DFT results

Within optB88-vdW//rev-vdW-DF2, hexagonal Rh7B3 (space group P63mc) (remark: not checked against measurements) is found to have a formation energy of -0.21 eV atom⁻¹.